DFT results

With r²SCAN, we obtain for polar orthorhombic (Pca21) HfO2 with Be on 9.38% of the cation sites and compensating vacancies on 4.69% of the O sites (stress-free, one quasi-random Hf29Be3O61 cell) (remark: not checked against measurements; the polar phase is strongly distorted; a more distorted form of the stress-free polar phase is lower) a mean optical dielectric constant of 4.49. Calculations on interstitial H near the interface of monoclinic HfO2(001) on amorphous SiO2 (0.6 Å into the monoclinic HfO2 from interface 2, bonded to 1 O at charge +2, bonded to 1 Hf + 1 Si at charge -1) with TASK (remark: one site in one model; one charge is only metastable; its depth differs with its charge; the same calculation in HSE06 missed its lab check) yield a (+2/+1) charge transition level above the VBM of monoclinic HfO₂ of -0.58 eV. With ωB97M-V/SMD//B3LYP-D4, we obtain for the first reaction intermediate formed when the H₂PO₄⁻ ion cleaves the Hf-O bond of Hf(OH)₃-OHf(OH)₃ (a model cluster for HfO₂) in aqueous solution (3 further explicit waters, etchant at 1 mol/L, a path on which the metal first binds the new group; at this point: with the bond whole and a new group other than water on the metal) a Hf(central)–O(leaving) Wiberg index of 0.88, a net atomic charge of the hafnium centre from intrinsic atomic orbitals of 1.71 e and a leaving O atom charge (IAO) of -0.84 e. Calculations on AlMe2Cl adsorbed on bare β-Si3N4(0001) (coverage 0.67 per nm², intact) with r2SCAN+rVV10 (remark: the surface is metastable, as it has a lower form; at best metastable, as a reacted form is lower in r2SCAN+rVV10) yield a net Bader charge of the adsorbate of 0.11 e and an adsorption-induced change in vacuum level, ΔE_vac of -0.91 eV. With PBEsol ΔSCF on r2SCAN+rVV10 geometries, we obtain for a surface W atom (bonded to 10 W, and to 3 C of the adsorbate; level with the adsorbate-free surface's top heavy atom) beside intact adsorbed PhSH on bare W(110) (coverage 0.88 per nm²) (remark: its lab check passed, but had no case like this; at best metastable, as a reacted form is lower) a W 4f7/2 core-electron binding energy (CEBE) from E_F on a scale anchored to one measured line of 31.20 eV and a W 4f7/2 chemical shift referenced to the substrate's own W 4f7/2 line of -0.19 eV. Calculations on the fragmentation [BeF]⁺ → [Be]⁺ + F (gas phase) with ωB97M-V//ωB97X-D3(BJ) (remark: not checked against measurements; unsure, as CCSD(T) disagrees) yield a 0 K dissociation energy of 5.79 eV. Calculations on the reaction WF6 → WF5* + F* at a full inhibitor layer of bis(dimethylamino)dimethylsilane (bound by SiMe2(NMe2)2 + H* → SiC4H12N* + C2H7N; 1.8 per nm²), less one molecule per cell, on amorphous Al2O3 with 7.2 OH per nm² (1.11 nm² cell) with optB88-vdW//r2SCAN+rVV10 (remark: not checked against measurements; one patch of a glass that a learned potential made; other bonds change too; the slab has a lower form) yield an energy of the adsorbed products relative to the separated reactants of -1.89 eV. Calculations on the aqueous equilibrium [TaO(OH)3(H2O)2] + C3H7NO2 ⇌ [TaO(C3H7NO2)(OH)3(H2O)] + H2O (ligand, in any protonation state: L-alaninate) with ωB97M-V/SMD//B3LYP-D4 with 12 explicit outer waters (remark: not checked against measurements, and ωB97M-V/SMD's mean absolute error on binding constants is 1.8 log units) yield a decimal logarithm of the equilibrium constant K at 25 °C of 0.6 and a standard reaction free energy ΔG° at 25 °C of -3.6 kJ mol⁻¹. Calculations on tellurium atom replacing molybdenum in a free-standing 2H-MoTe₂ monolayer with rev-vdW-DF2 (remark: such values missed their lab check) yield a (+2/+1) CTL above the VBM of -0.56 eV, a (+2/+1) CTL below the CBM of 1.67 eV, a charge-state transition energy E(+2/+1) on the absolute vacuum scale of -5.64 eV, a (+1/0) CTL above the VBM of 0.06 eV, a (+1/0) CTL below the CBM of 1.04 eV and a charge-state transition energy E(+1/0) on the absolute vacuum scale of -5.02 eV. Calculations on MoCl5 adsorbed on AlN(0001) slab in which three of every four top aluminum atoms carry NH₂ and the fourth carries NH₃ (1.00 nm² cell, gas at 10 Pa) with transition-state theory on HSE06-D3(BJ)//r2SCAN+rVV10 (remark: not checked against measurements; includes a surface proton's move; the polar slab has an unscreened field) yield a log10 of the equilibrium fractional coverage by the intact molecule at 250 °C, ignoring reactions of -0.2. Calculations on the aqueous conversion of [MnF2(H2O)4] (octahedral, sextet) to [MnF2(H2O)2] (tetrahedral, sextet) (balanced by liquid water) with PBE0-D3(BJ)/SMD//B3LYP-D4 with no outer waters (remark: not checked against measurements) yield a standard free energy change ΔG° at 25 °C of -4.5 kJ mol⁻¹. With LAK on r2SCAN geometries, we obtain for a Ga atom (bonded to 4 O; 3.97 Å from the defect) at interstitial H (charge +1; as a hydroxyl; nearest metals Zn at 2.5 Å, Zn at 2.5 Å, Zn at 2.5 Å, In at 2.6 Å and Zn at 3.1 Å) in amorphous mixed oxide of indium, gallium and zinc in the atomic proportions 1:3:6 (remark: such values missed their lab check; a learned potential made the glass; the sign means little, as η is near 1) a ⁷¹Ga quadrupolar coupling constant C_Q of -16.4 MHz.